DFT results

r2SCAN predicts that RbClO3 (space group R3m) has a ρ_calc of 3.24 g cm⁻³, a decomposition energy (negative if stable) of 97 meV per atom and a cohesive energy of the solid of 2.92 eV per atom. As measured, it has a density of 3.19 g/cm³ (given as specific gravity).